| crystal | symmetry | theory | remark | ΔH_f [eV/atom] |
|---|---|---|---|---|
| Sc2Zr2BiSb | I4mm | r2SCAN+rVV10 | - | -0.74 |
| BaAsSi | P-6m2 | SCAN | - | -0.56 |
| MoSnS4 | No. 82 | r2SCAN+rVV10 | doubtful: it includes the strain energy of another functional's geometry | -0.43 |
| Hf3C2 | No. 160 | r²SCAN | - | -0.90 |
| BaZn2InSn | No. 119 | PET-MAD-S 1.6 (machine-learned potential) | - | -0.46 |
| Ag2In2S3Se | No. 5 | HSE06 | - | -0.56 |
| Ba3STe2 | No. 139 | PET-MAD-S 1.6 (machine-learned potential) | - | -2.22 |
| Co2In3 | P-3m1 | PBEsol | - | 0.03 |
| Ag2Au2Br3Cl5 | P1 | rVV10 | - | -0.52 |
| HfPdAgSi2 | No. 119 | LAK | - | -0.24 |
| RbSnBr3 | R-3c | r2SCAN+D3(BJ)-ATM | - | -1.48 |
| Y2AgAuTe | P-6m2 | HSE06 | - | -0.86 |
| Ti5NbC3N3 | No. 156 | PBEsol | - | -1.37 |
| Zn2AsN3 | Cmc21 | r2SCAN+D3(BJ) | doubtful: it includes the strain energy of another functional's geometry | -0.13 |
| BaAlGaB2O7 | No. 146 | r2SCAN+D3(BJ) | doubtful: it includes the strain energy of another functional's geometry | -2.80 |
| Sr2TiPbO6 | No. 225 | PBEsol | - | -2.45 |
| InGa2BAs4 | R3m | optB86b-vdW | doubtful: it includes the strain energy of another functional's geometry | -0.01 |
| ordered Sn0.6Si0.4 | No. 44 | LDA | - | 0.14 |
| Y2RuSi | No. 123 | r²SCAN | - | -0.49 |
| BaSr5Si2O10 | No. 42 | optB88-vdW | doubtful: it includes the strain energy of another functional's geometry | -3.24 |
| AgCuAl3 | No. 107 | HSE06 | - | -0.05 |
| BaCaIr2N2 | P-4m2 | HSE06 | doubtful: it includes the strain energy of another functional's geometry | -0.58 |
| Y3InSc4Te4 | No. 107 | r²SCAN | - | -0.84 |
| ordered Mg0.5Zn1.5Pd | No. 191 | HSE06 | - | -0.54 |